DFT results

Task: estimate the r2SCAN + SOC result for tetragonal MgZn2MoN4 (I-42m).
Answer: valence spin splitting 0.00 meV and conduction spin splitting 0.00 meV

Q: What does r²SCAN give for 119Sn Mössbauer spectroscopy of orthorhombic Au4GaSn5 (Immm)?
A: The mean isomer shift against CaSnO3 or SnO2 is 2.43 mm/s.

Task: estimate the r²SCAN result for Sr2GaSbO6 (I4/m).
Answer: electron effective mass 0.30 m_e

Task: estimate the r2SCAN+rVV10 result for La4AuPTe2 (P2/m).
Answer: resistivity times mean free path along worst axis 39.5 ×10⁻¹⁶ Ω m²